[LDA] Bi2Se2Te, sheet (remark: doubtful): electron affinity χ = 4.9 eV
[PET-MAD-S 1.6 (machine-learned potential)] HfZrSe6 [P-1] (remark: doubtful: it includes the strain energy of another functional's geometry): heat of formation = -1.2 eV atom⁻¹
[r²SCAN+rVV10+SOC] Ca2 Pd6 Sb3 [P-62m, hexagonal] (remark: doubtful: it includes the strain energy of another functional's geometry): heat of formation = -0.7 eV atom⁻¹
[HLE17] Ag3 Cl1 F5 K1 [Pm, monoclinic]: average DOS within approximately ±0.4 eV of the Fermi level = 0.440 states/eV per atom
[r2SCAN] Cl2 O1 Pd2 [I4_1/amd, tetragonal]: lattice constant a = 6.368 Å, c-axis lattice parameter = 9.885 Å, volumetric mass density = 4.967 g/cc, average nearest-neighbor distance ⟨d_NN⟩ = 2.144 Å, mean bond length at the Pd site for 2-fold coordination = 2.015 Å; vs expt.: a = 6.313, c = 9.872 Å
[PBEsol] AgHg2TlS4 [I-42m], Bi substituting for Hg, 25% Bi: calculated energy separation between the highest filled and lowest empty states = 0.000 eV
[PBEsol] Fe3 Mn2 Ni3 [P4mm, tetragonal], neutral nickel-site vacancy (next to 4 Fe, 4 Mn and 4 Ni), 32-atom cell (remark: doubtful): average DOS within approximately ±0.4 eV of the Fermi level = 1.068 states/eV per atom, spin polarization near the Fermi level = 34.78 %
[PBEsol+D3] Ga3Al3PAs5 [Pm], neutral Al vacancy (site 3 of 3), 24-atom cell, from the pure elements (remark: doubtful: it includes the strain energy of another functional's geometry): formation energy = 3.9 eV
[PBEsol] Cs2 F4 Hg1 (001) surface [I4/mmm, tetragonal], 7.1 Å film: calculated band gap = 2.2 eV
[r2SCAN] Ni4 Rh1 [I4/m, tetragonal]: heat of formation = 0.0 eV atom⁻¹
[vdW-DF-cx] Ba3 Fe2 O9 Y1 [P-3m1, trigonal], neutral barium-site vacancy (site 1 of 2), 30-atom cell: average DOS within approximately ±0.4 eV of the Fermi level = 0.332 states/eV per atom, spin polarization near the Fermi level = -48.94 %, total magnetic moment per cell = 12.39 μ_B, largest local magnetic moment (spin contribution) = 2.248 μ_B
[LDA] Al2 Ir1 Rh1 (110) surface [Fm-3m, cubic], 10.5 Å film: calculated band gap = 0.0 eV
[HSE06] Sc6ZrS8 [Fm-3m], neutral Sc vacancy, 30-atom cell: average DOS within approximately ±0.4 eV of the Fermi level = 0.359 states/eV per atom
[PBEsol+DMFT] O4 Sn3 [P2_1/c, monoclinic], substitutional cobalt on the tin site (6-fold site), 1 in 12: largest long-lived d-shell local moment in the paramagnetic state = 2.662 μ_B, maximum instantaneous local moment of a d shell = 2.735 μ_B
[r²SCAN+rVV10] F6 Mn2 Sr1 [P-31m, trigonal]: net spin moment = 1.1 Bohr magnetons per atom
[HSE06] Nb4 Ti4 Zn1 (100) surface [I4/mmm, tetragonal], 18.7 Å film: average DOS within approximately ±0.2 eV of the Fermi level = 0.917 states/eV per atom
[HSE06] Ag1 Mn1 S4 Ti1 [Imma, orthorhombic], substitutional zirconium on the titanium site, 1 in 4 (remark: doubtful: it relaxed to a cell whose proportions differ from the given one's by over 8%): ΔE_sub = -0.8 eV
[HISS] Pu1 Rh3 [Pm-3m, cubic], substitutional tin on the rhodium site, 1 in 24: average DOS within approximately ±0.4 eV of the Fermi level = 0.436 states/eV per atom, spin polarization near the Fermi level = 34.37 %, total magnetic moment per cell = 20.71 μ_B, largest local magnetic moment (spin contribution) = 4.236 μ_B
[PET-OMAD-S (machine-learned potential)] HfGaAl2 [I4/mmm], Si substituting for Al, 1 in 18: ΔE_sub = -0.2 eV
[HISS] Mg3Y3AuAgCu [P3]: average DOS within approximately ±0.4 eV of the Fermi level = 0.638 states/eV per atom
[r2SCAN] Au3 Sr1 Zn2 [P6/mmm, hexagonal], substitutional tin on the zinc site, 1 in 12: average DOS within approximately ±0.4 eV of the Fermi level = 0.376 states/eV per atom
[HSE06] Li2ScMnSe4 [P2/m], As substituting for Se (next to 3 Li, 2 Mn and 1 Sc), 1 in 16: average DOS within approximately ±0.4 eV of the Fermi level = 0.160 states/eV per atom, spin polarization near the Fermi level = 87.96 %, total magnetic moment per cell = 15 μ_B, largest local magnetic moment (spin contribution) = 4.294 μ_B
[r2SCAN] Ca1 Ni8 [I4/mmm, tetragonal], neutral hydrogen interstitial defect, 27-atom cell: average DOS within approximately ±0.4 eV of the Fermi level = 1.036 states/eV per atom, spin polarization near the Fermi level = -72.35 %, total magnetic moment per cell = 13.88 μ_B, largest local magnetic moment (spin contribution) = 0.707 μ_B
[r²SCAN+rVV10] 4H-PbI2 [P6_3mc, hexagonal], nanosheet, 3 layers: electron affinity χ = 3.8 eV